Calculated properties

compound  symmetry  case  functional  result
L12 Pt₃Sn  No. 221  Ca on the Sn site, 1 in 8  MACE-MPA-0 (machine-learned potential)  energy of substitution -0.93 eV
Pd₅AgSi  No. 123  -  rev-vdW-DF2  electronic density of states near the Fermi level (within about 0.4 eV) 0.556 states/eV per atom